formula  symmetry  case  method  result
ordered NbAs$_{0.5}$P$_{0.5}$  No. 7  (010) surface, 19.1 Å thin film  PBEsol  surface energy σ 2.18 J/m²
NaCd3  Fm-3m  neutral Cd vacancy (next to 8 Cd), 32-atom cell  PBE  density of states within about 0.4 eV of the Fermi energy 0.337 states/eV per atom
aluminum chloride (AlCl3)  C2/m  sheet, 4-layer stack  PBE+D3(BJ)  E$_{vac}$ − E$_{VBM}$ 7.77 eV
MnP  -  slab model of the (001) surface, thickness ≈ 9 Å, B substituted for the outermost P  RPBE  density of states within about 0.2 eV of the Fermi energy 0.763 states/eV per atom; spin polarization near the Fermi level -26.33 %; largest local magnetic moment (spin contribution) 2.139 μB
Al$_3$BP$_4$  No. 215  -  revPBE+D3  computed VBM–CBM gap 1.10 eV
Ga$_3$Mg$_3$K$_2$  No. 160  -  PBEsol  unit-cell parameter a 5.064 Å; cell length c 24.77 Å
LiCu2F5  Cmcm  (001) surface, 14.6 Å film  PBEsol  density of states within about 0.2 eV of the Fermi energy 0.316 states/eV per atom; spin polarization near the Fermi level -94.13 %; largest local magnetic moment (spin contribution) 0.730 μB
rock salt KF  -  neutral vacancy on the fluorine sublattice, 32-atom supercell  PBEsol  average outward relaxation of the first-neighbor shell around the defect 0.081 Å; maximum host-atom displacement Δr$_{max}$ 0.081 Å